Calculated properties

- Si(111), with one H on each top Si atom, after replacing 5.2 H per nm² by F, removal of one surface atom as SiF4(g), 1.15 nm² cell: HSE06//r2SCAN+rVV10 (remark: not checked against measurements; an upper bound) removal energy of the most easily removed site found, with surface species providing any ligands 5.11 eV